compound & space group & system & experiment & theory & remark & result \\
\hline
MnS2 & Pnnm & uniaxial ε_[100] = +1.5%, ε⊥ = 0 & - & AM05 & doubtful & DOS near EF (about ±0.2 eV) 0.282 states/eV per atom \\
BiPO4 & Cmcm & +2.25% biaxial strain parallel to (010), zero out-of-plane strain & - & DFT (PBEsol) & - & strain-induced change in total energy 8.234 meV atom⁻¹; ⟨σ∥⟩ (tension positive) 4.338 GPa \\
Ca3Co4Cd8 & I4/mmm & - & - & DFT (PBE) & - & average volume per atom 20.2 Å^3/atom \\
PtNi5 & P2/m & uniaxial strain ε = +0.75% along [010] & - & MACE-MPA-0 (machine-learned potential) & - & average volume per atom 11.9 Å^3/atom \\
ZnZrO2Br2 & P4mm & - & - & PBE+D3(BJ) & - & ρ_calc 5.400 g/cm^3; mean nearest-neighbor separation 2.391 Å; unit-cell edge length a 3.625 Å; unit cell dimension c 8.154 Å; mean bond length between the Zn site and its 4 nearest neighbours 2.191 Å \\
LiInSeTe & P3m1 & - & - & HSE06 hybrid DFT & - & calculated direct band gap 1.222 eV \\
wurtzite ZnS & P6_3mc & - & band gap = 3.91 eV (2H, 2 K, gap at Gamma) & HSE03 & - & calculated bandgap energy 3.32 eV \\
GeSe2 & Ibam & - & - & PBE+D3 & - & average electron effective mass 0.49 m_e \\
TiGeO4 & R-3m & - & - & r2SCAN meta-GGA & - & ρ_calc 2.257 g/cm^3; mean nearest-neighbor separation 1.748 Å; unit-cell edge length a 5.782 Å; unit cell dimension c 28.14 Å; mean bond length between the Ti site and its 4 nearest neighbours 1.802 Å \\
B20 RuSi & - & - & - & SevenNet-0 (machine-learned potential) & - & lowest zone-centre optic mode frequency (negative when imaginary) 101.4 cm^-1 \\
Al5P3As2 & I-4m2 & - & - & PET-MAD-S 1.6 (machine-learned potential) & - & E_f -0.68 eV/atom \\
NaBiS2 & R-3m & - & - & DFT (PBE) & doubtful: it includes the strain energy of another functional's geometry & ΔE relative to P4/mmm -100.5 meV atom⁻¹ \\
Hf3Zr3N4O6 & Cm & under +0.75% shear between [001] and [100] & - & r2SCAN meta-GGA & - & mean nearest-neighbor separation 2.076 Å; distance from hafnium to the closest atom in its first coordination shell 2.059 Å; first-shell Hf bond distance (max.) 2.304 Å \\
MgZn3O4 & Pmm2 & - & - & rigid-ion Morse (force field) & - & average volume per atom 11.8 Å^3/atom \\
Ta2O5 & Pmm2 & - & Ta2O5 (phase not stated): formation enthalpy = -489 kcal/mol (298 K) & DFT (PBEsol) & - & E_f -2.85 eV/atom \\
TaNbC2 & Cm & uniaxial strain ε = -1% along [001] & - & DFT (PBE) & - & calculated bandgap energy 0.00 eV \\
Ca2Mg2OF6 & Pmmn & (001) biaxial strain, ε = -1% & - & DFT (PBEsol) & - & average volume per atom 12.2 Å^3/atom \\
hcp Fe & P6_3/mmc & (0001) biaxial strain, ε = +1% & - & MEAM (force field) & - & lowest zone-centre optic mode frequency (negative when imaginary) 131.6 cm^-1 \\
GdLaRu4Si4 & Cmmm & (010) biaxial strain, ε = +1% & - & DFT (PBE) & - & DOS near EF (about ±0.2 eV) 0.518 states/eV per atom; spin polarisation in the vicinity of the Fermi level -4.37 %; largest local spin magnetic moment μ_spin 6.965 Bohr magnetons \\
B2 NiAl & Pm-3m & +1.5% biaxial strain parallel to (111), zero out-of-plane strain & - & DFT (PBEsol) & - & DOS near EF (about ±0.2 eV) 0.424 states/eV per atom; average Fermi velocity 6.932 10⁵ m/s; strain-induced change in total energy 6.520 meV atom⁻¹; ⟨σ∥⟩ (tension positive) 6.051 GPa \\
NaZnSb & P4/nmm & - & - & RPBE & - & DOS near EF (about ±0.2 eV) 0.084 states/eV per atom \\
CdMnSe2 & C2/m & - & - & DFT (PBEsol) & - & magnetic moment per atom 0.00 μB per atom \\
HfSiO4 & F-43m & - & HfSiO4 (amorphous): band gap = 6.0 eV & DFT (PBEsol) & - & calculated bandgap energy 4.81 eV \\
zincblende SiGe & F-43m & (110) biaxial strain, ε = -1.2% & - & GFN1-xTB (tight binding) & - & calculated direct band gap 1.734 eV \\
Pb2ZrTiO6 & Imm2 & +3% shear strain between [010] and [001] & - & PET-OMat-S+D3(BJ) (machine-learned potential) & - & strain-induced change in total energy 1.597 meV atom⁻¹; shear stress 1.506 GPa \\
WVO4 & Cmmm & uniaxial ε_[100] = -3%, ε⊥ = 0 & - & DFT (PBEsol) & - & DOS near EF (about ±0.4 eV) 0.541 states/eV per atom; largest local spin magnetic moment μ_spin 1.134 Bohr magnetons; strain-induced change in total energy 20.36 meV atom⁻¹; uniaxial tensile stress (negative in compression) -20.98 GPa \\
Bi2Te2Se & - & nanosheet & - & DFT (PBEsol) & - & lowest zone-centre optic mode frequency (negative when imaginary) 38.08 cm^-1 \\
NiSi & Pmmn & uniaxial strain ε = +1.2% along [010] & - & DFT (PBE) & - & first-shell Si bond distance (max.) 2.681 Å; mean transverse strain ε_trans -0.588 % \\
Ba3PbO & Pm-3m & in the unit cell of Sr3PbO & - & DFT (PBEsol) & - & bulk modulus B 82 GPa \\
HfSSe & P3m1 & - & - & rev-vdW-DF2 & - & average volume per atom 23.6 Å^3/atom \\
Sc2BaSnO6 & R3 & - & - & MACE-MPA-0 (machine-learned potential) & - & E_f -2.91 eV/atom \\
Nd2CuS4 & I4/mmm & - & - & SevenNet-0 (machine-learned potential) & - & VRH shear modulus G 23.78 GPa; polycrystalline Young's modulus (Hill) 65.84 GPa; elastic tensor component C11 172.3 GPa; elastic tensor component C12 53.05 GPa; elastic tensor component C13 60.90 GPa; elastic tensor component C33 159.0 GPa \\